Computed values

Crystal  Symmetry  Theory  Volume [Å³/atom]
NbCoGa5  P4/mmm, no. 123  r²SCAN  15.2
LiCu3S2  Pn-3m, no. 224  r²SCAN  14.1
trirutile-type magnesium bismuthate  -  r2SCAN+rVV10  12.6
ScHf2Pb2N2  P-3m1, no. 164  r²SCAN  19.0